Task: estimate the r2SCAN+rVV10 result for EuPb2As2 [P-3m1] (remark: the magnetic order is undecided).
Answer: net spin moment 1.4 μB per atom